First-principles data

| formula | space group | case | method | K$_0$ [GPa] | lab value |
|---|---|---|---|---|---|
| Hf$_2$MnNi$_3$ | R$\bar{3}$m, No. 166 | - | PET-OMat-S (machine-learned potential) | 145 | - |
| Ta3Co2Cu3 | P-62m | - | EAM (force field) | 163 | - |
| CuTlSe$_2$ | P$\bar{4}$m2, No. 115 | - | PBEsol | 56 | - |
| Mg$_2$Y$_3$Sn | P$\bar{3}$m1, No. 164 | same cell size and shape as Mg$_2$Y$_3$Al | r²SCAN | 59 | - |
| chalcopyrite CuAlSe2 | I-42d | - | AM05 | 73 | bulk modulus = 84 GPa (chalcopyrite) |
| Ba$_2$PbS$_3$ | P$\bar{3}$m1, No. 164 | - | r²SCAN | 49 | - |
| Sr$_3$Fe$_2$CuO$_8$ | Pmmm, No. 47 | - | CHGNet 0.3.0 (machine-learned potential) | 107 | - |
| TiRu$_4$Al$_3$ | Cmcm, No. 63 | - | MACE-MPA-0 (machine-learned potential) | 193 | - |